{"compound": "WMo3Se4S4", "space_group": "P3m1", "method": "HSE06 + SOC", "undoped electrical conductivity over relaxation time along the a axis at 600 K [×10¹⁸ per Ω m s]": 0.0012, "undoped electrical conductivity over relaxation time along the a axis at 900 K [×10¹⁸ per Ω m s]": 0.038}
{"compound": "NbS3-I", "space_group": "P-1", "method": "r²SCAN + SOC", "remark": "The undoped crystal's own electrons and holes change the coefficient by 10 μV/K or more up to 10¹⁹ per cm³ at 600 K and up to 10²⁰ at 900 K, and the second set's often at heavier doping and lower temperature too. Those values, of which some even have their sign reversed, hang on the gap, and on giving electrons and holes the same relaxation time. r2SCAN usually makes a gap too narrow. HSE06 gives these bands a gap of 1.09 eV", "ratio of electrical conductivity to relaxation time at 300 K without doping [×10¹⁸ per Ω m s]": 0.00066, "ratio of electrical conductivity to relaxation time at 600 K without doping [×10¹⁸ per Ω m s]": 0.15, "ratio of electrical conductivity to relaxation time at 900 K without doping [×10¹⁸ per Ω m s]": 1.2}
{"compound": "MgCdSn2P4", "space_group": "I-4", "method": "HSE06 + SOC", "undoped electrical conductivity over relaxation time along the a axis at 900 K [×10¹⁸ per Ω m s]": 0.00012, "σcc/τ at zero doping and T = 900 K [×10¹⁸ per Ω m s]": 0.00011}
{"compound": "CaIn2", "space_group": "P6_3/mmc", "method": "r²SCAN + SOC", "remark": "The undoped crystal's own electrons and holes change the coefficient by 10 μV/K or more up to 10²⁰ per cm³ at 300 K, up to 10²¹ at 600 K and up to 10²¹ at 900 K, and the second set's often at heavier doping and lower temperature too. Those values, of which some even have their sign reversed, hang on the overlap, and on giving electrons and holes the same relaxation time. r2SCAN can close a real gap. HSE06 gives these bands no gap", "ratio of electrical conductivity to relaxation time at 300 K without doping [×10¹⁸ per Ω m s]": 82, "ratio of electrical conductivity to relaxation time at 600 K without doping [×10¹⁸ per Ω m s]": 85, "ratio of electrical conductivity to relaxation time at 900 K without doping [×10¹⁸ per Ω m s]": 89}
{"compound": "Y2MgGe2", "space_group": "P4/mbm", "method": "r²SCAN + SOC", "remark": "The undoped crystal's own electrons and holes change the coefficient by 10 μV/K or more up to 10²¹ per cm³ at 300 K, up to 10²¹ at 600 K and up to 10²¹ at 900 K, and the second set's often at heavier doping and lower temperature too. Those values hang on the overlap, and on giving electrons and holes the same relaxation time. r2SCAN can close a real gap. HSE06 gives these bands no gap", "undoped electrical conductivity over relaxation time along the a axis at 300 K [×10¹⁸ per Ω m s]": 110, "undoped electrical conductivity over relaxation time along the a axis at 600 K [×10¹⁸ per Ω m s]": 110, "undoped electrical conductivity over relaxation time along the a axis at 900 K [×10¹⁸ per Ω m s]": 110, "σcc/τ at zero doping and T = 300 K [×10¹⁸ per Ω m s]": 210, "σcc/τ at zero doping and T = 600 K [×10¹⁸ per Ω m s]": 210, "σcc/τ at zero doping and T = 900 K [×10¹⁸ per Ω m s]": 210}
{"compound": "MgCuP", "space_group": "Pnma", "method": "HSE06 + SOC", "ratio of electrical conductivity to relaxation time at 300 K without doping [×10¹⁸ per Ω m s]": 0.00018, "ratio of electrical conductivity to relaxation time at 600 K without doping [×10¹⁸ per Ω m s]": 0.057, "ratio of electrical conductivity to relaxation time at 900 K without doping [×10¹⁸ per Ω m s]": 0.49}
{"compound": "pyrite-type NiAs2", "method": "r²SCAN + SOC", "remark": "The undoped crystal's own electrons and holes change the coefficient by 10 μV/K or more up to 10²¹ per cm³ at 300 K, up to 10²¹ at 600 K and up to 10²¹ at 900 K, and the second set's often at heavier doping and lower temperature too. Those values hang on the overlap, and on giving electrons and holes the same relaxation time. r2SCAN can close a real gap. HSE06 gives these bands no gap", "ratio of electrical conductivity to relaxation time at 300 K without doping [×10¹⁸ per Ω m s]": 110, "ratio of electrical conductivity to relaxation time at 600 K without doping [×10¹⁸ per Ω m s]": 120, "ratio of electrical conductivity to relaxation time at 900 K without doping [×10¹⁸ per Ω m s]": 130}
{"compound": "vacancy-ordered double perovskite Rb2PdBr6", "method": "r²SCAN + SOC", "remark": "The undoped crystal's own electrons and holes change the coefficient by 10 μV/K or more up to 10¹⁹ per cm³ at 600 K and up to 10²⁰ at 900 K, and the second set's often at heavier doping and lower temperature too. Those values, of which some even have their sign reversed, hang on the gap, and on giving electrons and holes the same relaxation time. r2SCAN usually makes a gap too narrow. HSE06 gives these bands a gap of 1.22 eV", "ratio of electrical conductivity to relaxation time at 300 K without doping [×10¹⁸ per Ω m s]": 0.00015, "ratio of electrical conductivity to relaxation time at 600 K without doping [×10¹⁸ per Ω m s]": 0.071, "ratio of electrical conductivity to relaxation time at 900 K without doping [×10¹⁸ per Ω m s]": 0.69}
{"compound": "BaAu2SnS4", "space_group": "I222", "method": "r²SCAN + SOC", "remark": "The undoped crystal's own electrons and holes change the coefficient by 10 μV/K or more up to 10¹⁸ per cm³ at 900 K, and the second set's often at heavier doping and lower temperature too. Those values hang on the gap, and on giving electrons and holes the same relaxation time. r2SCAN usually makes a gap too narrow. HSE06 gives these bands a gap of 1.46 eV", "ratio of electrical conductivity to relaxation time at 600 K without doping [×10¹⁸ per Ω m s]": 0.00022, "ratio of electrical conductivity to relaxation time at 900 K without doping [×10¹⁸ per Ω m s]": 0.0093}
{"compound": "stannite Cu2ZnGeS4", "method": "HSE06 + SOC", "undoped electrical conductivity over relaxation time along the a axis at 900 K [×10¹⁸ per Ω m s]": 0.00024, "σcc/τ at zero doping and T = 900 K [×10¹⁸ per Ω m s]": 0.00021}
{"compound": "Ag2PdO2", "space_group": "Immm", "method": "r²SCAN + SOC", "remark": "The undoped crystal's own electrons and holes change the coefficient by 10 μV/K or more up to 10¹⁸ per cm³ at 300 K, up to 10²⁰ at 600 K and up to 10²⁰ at 900 K, and the second set's often at heavier doping and lower temperature too. Those values, of which some even have their sign reversed, hang on the gap, and on giving electrons and holes the same relaxation time. r2SCAN usually makes a gap too narrow. HSE06 gives these bands a gap of 1.10 eV", "undoped electrical conductivity over relaxation time along the a axis at 300 K [×10¹⁸ per Ω m s]": 0.040, "undoped electrical conductivity over relaxation time along the a axis at 600 K [×10¹⁸ per Ω m s]": 1.2, "undoped electrical conductivity over relaxation time along the a axis at 900 K [×10¹⁸ per Ω m s]": 4.8, "intrinsic b-axis conductivity normalised by the relaxation time τ at 300 K [×10¹⁸ per Ω m s]": 0.025, "intrinsic b-axis conductivity normalised by the relaxation time τ at 600 K [×10¹⁸ per Ω m s]": 0.85, "intrinsic b-axis conductivity normalised by the relaxation time τ at 900 K [×10¹⁸ per Ω m s]": 3.7}
{"compound": "CuScZrS4", "space_group": "Imma", "method": "r²SCAN + SOC", "remark": "The undoped crystal's own electrons and holes change the coefficient by 10 μV/K or more up to 10¹⁹ per cm³ at 300 K, up to 10²⁰ at 600 K and up to 10²⁰ at 900 K, and the second set's often at heavier doping and lower temperature too. Those values, of which some even have their sign reversed, hang on the gap, and on giving electrons and holes the same relaxation time. r2SCAN usually makes a gap too narrow. HSE06 gives these bands a gap of 0.74 eV", "undoped electrical conductivity over relaxation time along the a axis at 300 K [×10¹⁸ per Ω m s]": 0.16, "undoped electrical conductivity over relaxation time along the a axis at 600 K [×10¹⁸ per Ω m s]": 1.0, "undoped electrical conductivity over relaxation time along the a axis at 900 K [×10¹⁸ per Ω m s]": 2.7, "intrinsic b-axis conductivity normalised by the relaxation time τ at 300 K [×10¹⁸ per Ω m s]": 0.26, "intrinsic b-axis conductivity normalised by the relaxation time τ at 600 K [×10¹⁸ per Ω m s]": 1.5, "intrinsic b-axis conductivity normalised by the relaxation time τ at 900 K [×10¹⁸ per Ω m s]": 3.6}
{"compound": "Ag2SnTe2Se", "space_group": "Cmc2_1", "method": "HSE06 + SOC", "σcc/τ at zero doping and T = 300 K [×10¹⁸ per Ω m s]": 0.0012, "σcc/τ at zero doping and T = 600 K [×10¹⁸ per Ω m s]": 0.13, "σcc/τ at zero doping and T = 900 K [×10¹⁸ per Ω m s]": 0.71}
{"compound": "BaLaCuSe2S", "space_group": "Cmcm", "method": "r²SCAN + SOC", "undoped electrical conductivity over relaxation time along the a axis at 900 K [×10¹⁸ per Ω m s]": 0.0021, "intrinsic b-axis conductivity normalised by the relaxation time τ at 900 K [×10¹⁸ per Ω m s]": 0.0013, "σcc/τ at zero doping and T = 900 K [×10¹⁸ per Ω m s]": 0.00079}
{"compound": "HgCdO2", "space_group": "C2/m", "method": "r²SCAN + SOC", "remark": "The undoped crystal's own electrons and holes change the coefficient by 10 μV/K or more up to 10¹⁸ per cm³ at 900 K, and the second set's often at heavier doping and lower temperature too. Those values hang on the gap, and on giving electrons and holes the same relaxation time. r2SCAN usually makes a gap too narrow. HSE06 gives these bands a gap of 1.97 eV", "ratio of electrical conductivity to relaxation time along the highest-conductivity axis at 600 K without doping [×10¹⁸ per Ω m s]": 0.0010, "ratio of electrical conductivity to relaxation time along the highest-conductivity axis at 900 K without doping [×10¹⁸ per Ω m s]": 0.047, "electrical conductivity divided by relaxation time (undoped, second-best conducting axis, 600 K) [×10¹⁸ per Ω m s]": 0.00064, "electrical conductivity divided by relaxation time (undoped, second-best conducting axis, 900 K) [×10¹⁸ per Ω m s]": 0.029, "σ/τ (no doping, third principal direction, T = 600 K) [×10¹⁸ per Ω m s]": 0.00047, "σ/τ (no doping, third principal direction, T = 900 K) [×10¹⁸ per Ω m s]": 0.022}
{"compound": "ThAs2", "space_group": "Pnma", "method": "HSE06 + SOC", "ratio of electrical conductivity to relaxation time at 300 K without doping [×10¹⁸ per Ω m s]": 15, "ratio of electrical conductivity to relaxation time at 600 K without doping [×10¹⁸ per Ω m s]": 18, "ratio of electrical conductivity to relaxation time at 900 K without doping [×10¹⁸ per Ω m s]": 22}
{"compound": "Cu2CdSiTe2S2", "space_group": "C2", "method": "r²SCAN + SOC", "remark": "The undoped crystal's own electrons and holes change the coefficient by 10 μV/K or more up to 10¹⁸ per cm³ at 900 K, and the second set's often at heavier doping and lower temperature too. Those values hang on the gap, and on giving electrons and holes the same relaxation time. r2SCAN usually makes a gap too narrow. HSE06 gives these bands a gap of 1.55 eV", "ratio of electrical conductivity to relaxation time at 600 K without doping [×10¹⁸ per Ω m s]": 0.00035, "ratio of electrical conductivity to relaxation time at 900 K without doping [×10¹⁸ per Ω m s]": 0.016}
{"compound": "NdAgPb", "space_group": "P63mc", "method": "r²SCAN + SOC", "remark": "The undoped crystal's own electrons and holes change the coefficient by 10 μV/K or more up to 10²⁰ per cm³ at 300 K, up to 10²⁰ at 600 K and up to 10²⁰ at 900 K, and the second set's often at heavier doping and lower temperature too. Those values, of which some even have their sign reversed, hang on the overlap, and on giving electrons and holes the same relaxation time. r2SCAN can close a real gap. In the DFT code and without spin-orbit coupling, HSE06 gives these bands no gap", "undoped electrical conductivity over relaxation time along the a axis at 300 K [×10¹⁸ per Ω m s]": 55, "undoped electrical conductivity over relaxation time along the a axis at 600 K [×10¹⁸ per Ω m s]": 55, "undoped electrical conductivity over relaxation time along the a axis at 900 K [×10¹⁸ per Ω m s]": 56, "σcc/τ at zero doping and T = 300 K [×10¹⁸ per Ω m s]": 21, "σcc/τ at zero doping and T = 600 K [×10¹⁸ per Ω m s]": 23, "σcc/τ at zero doping and T = 900 K [×10¹⁸ per Ω m s]": 27}
{"compound": "Y2CuInS4", "space_group": "Cmcm", "method": "HSE06 + SOC", "ratio of electrical conductivity to relaxation time at 900 K without doping [×10¹⁸ per Ω m s]": 0.0014}
{"compound": "Ba2YAg5S6", "space_group": "C2/m", "method": "r²SCAN + SOC", "ratio of electrical conductivity to relaxation time along the highest-conductivity axis at 900 K without doping [×10¹⁸ per Ω m s]": 0.00041, "electrical conductivity divided by relaxation time (undoped, second-best conducting axis, 900 K) [×10¹⁸ per Ω m s]": 0.00018, "σ/τ (no doping, third principal direction, T = 900 K) [×10¹⁸ per Ω m s]": 7e-05}
{"compound": "AgCuIn2Te4", "space_group": "I-42m", "method": "r²SCAN + SOC", "remark": "The undoped crystal's own electrons and holes change the coefficient by 10 μV/K or more up to 10¹⁸ per cm³ at 300 K, up to 10¹⁹ at 600 K and up to 10²⁰ at 900 K, and the second set's often at heavier doping and lower temperature too. Those values, of which some even have their sign reversed, hang on the gap, and on giving electrons and holes the same relaxation time. r2SCAN usually makes a gap too narrow. HSE06 gives these bands a gap of 0.52 eV", "undoped electrical conductivity over relaxation time along the a axis at 300 K [×10¹⁸ per Ω m s]": 0.12, "undoped electrical conductivity over relaxation time along the a axis at 600 K [×10¹⁸ per Ω m s]": 0.71, "undoped electrical conductivity over relaxation time along the a axis at 900 K [×10¹⁸ per Ω m s]": 2.1, "σcc/τ at zero doping and T = 300 K [×10¹⁸ per Ω m s]": 0.12, "σcc/τ at zero doping and T = 600 K [×10¹⁸ per Ω m s]": 0.68, "σcc/τ at zero doping and T = 900 K [×10¹⁸ per Ω m s]": 1.9}
{"compound": "ordered Ba0.5Sr0.5Te2", "space_group": "P4/nbm", "method": "r²SCAN + SOC", "remark": "The undoped crystal's own electrons and holes change the coefficient by 10 μV/K or more up to 10¹⁸ per cm³ at 600 K and up to 10¹⁹ at 900 K, and the second set's often at heavier doping and lower temperature too. Those values hang on the gap, and on giving electrons and holes the same relaxation time. r2SCAN usually makes a gap too narrow. HSE06 gives these bands a gap of 0.94 eV", "ratio of electrical conductivity to relaxation time at 300 K without doping [×10¹⁸ per Ω m s]": 3.4e-05, "ratio of electrical conductivity to relaxation time at 600 K without doping [×10¹⁸ per Ω m s]": 0.032, "ratio of electrical conductivity to relaxation time at 900 K without doping [×10¹⁸ per Ω m s]": 0.40}
{"compound": "CuScTiS4", "space_group": "Imma", "method": "r²SCAN + SOC", "remark": "The undoped crystal's own electrons and holes change the coefficient by 10 μV/K or more up to 10²⁰ per cm³ at 300 K, up to 10²⁰ at 600 K and up to 10²⁰ at 900 K, and the second set's often at heavier doping and lower temperature too. Those values hang on the overlap, and on giving electrons and holes the same relaxation time. r2SCAN can close a real gap. HSE06 gives these bands a gap of 0.34 eV", "ratio of electrical conductivity to relaxation time at 300 K without doping [×10¹⁸ per Ω m s]": 3.3, "ratio of electrical conductivity to relaxation time at 600 K without doping [×10¹⁸ per Ω m s]": 6.1, "ratio of electrical conductivity to relaxation time at 900 K without doping [×10¹⁸ per Ω m s]": 11}
{"compound": "Pd2As", "space_group": "Cmc2_1", "method": "HSE06 + SOC", "undoped electrical conductivity over relaxation time along the a axis at 300 K [×10¹⁸ per Ω m s]": 200, "undoped electrical conductivity over relaxation time along the a axis at 600 K [×10¹⁸ per Ω m s]": 210, "undoped electrical conductivity over relaxation time along the a axis at 900 K [×10¹⁸ per Ω m s]": 210, "intrinsic b-axis conductivity normalised by the relaxation time τ at 300 K [×10¹⁸ per Ω m s]": 210, "intrinsic b-axis conductivity normalised by the relaxation time τ at 600 K [×10¹⁸ per Ω m s]": 200, "intrinsic b-axis conductivity normalised by the relaxation time τ at 900 K [×10¹⁸ per Ω m s]": 200}